DFT-LDA gives S3 Se1 W2 (P3m1, no. 156) (P = 1.5 GPa) a computed band gap of 0.64 eV.